r2SCAN gives Y2MgSi2 (space group P4/mbm) a reflectance (450 nm) of 48 %, a reflectance (550 nm) of 49 %, a reflectance (633 nm) of 46 % and a reflectance (650 nm) of 46 %.